DFT results

tetragonal TeO₂Br₂ (space group P4/mmm, No. 123) / r2SCAN+D3(BJ) / calculated band gap: 0.0 eV